With DFT-r2SCAN, we obtain for Pd6Ag3Ge (P21/m) an E_form of -0.20 eV atom⁻¹.